Simulation summary

DFT (r2SCAN) gives substitutional beryllium on the indium site (Be_In) in indium phosphide (charge -1) an average net Bader charge of 4 phosphorus atoms at a distance of 2.2 Å from the defect centre of -1.03 e, an average net Bader charge of 11 indium atoms at a distance of 4.1 Å from the defect centre of 0.81 e and an average net Bader charge of 4 phosphorus atoms at a distance of 4.9 Å from the defect centre of -0.83 e.